Computed values

## HfMnAl$_2$ in P4/mmm
r2SCAN meta-GGA results
hafnium 5d occupation number per atom: 3.5
normalized first moment of the occupied Hf 5d projected density of states about E$_F$: -2.21 eV
manganese 3d occupation number per atom: 5.6
normalized first moment of the occupied Mn 3d projected density of states about E$_F$: -2.77 eV
aluminum 3p occupation number per atom: 2.3
normalized first moment of the occupied Al 3p projected density of states about E$_F$: -3.27 eV